Computed values

| formula | space group | method | formation energy [eV/atom] |
|---|---|---|---|
| LiIn₂GeBr₅ | Cmc2₁ | r2SCAN+rVV10 | -0.9 |
| Sr₃La | P6₃/mmc | DFT (r2SCAN) | 0.1 |
| La5Rh2Sn | I4/mcm | DFT (r2SCAN) | -0.7 |
| AgCu₂RuF₈ | P1̄ | r2SCAN+U | -1.7 |
| Fr₂NaCrH₆ | P3̄m1 | DFT (r2SCAN) | -0.3 |
| Pd14CuSb | Amm2 | DFT (r2SCAN) | -0.1 |
| ordered Mg₀.₅Hg₀.₅Br | R3̄m | r2SCAN+rVV10 | -1.2 |
| Nb₂Zn₂Al | Cmmm | DFT (r2SCAN) | -0.2 |
| Sr2ScWO6 | P21/c | r2SCAN+U | -3.2 |
| Sr₆GaAl₂ | Immm | DFT (r2SCAN) | -0.1 |
| TlMn3I8 | R-3m | r2SCAN+U+rVV10 | -0.7 |
| K₂CaP₄O₁₂ | I4̄ | DFT (r2SCAN) | -2.6 |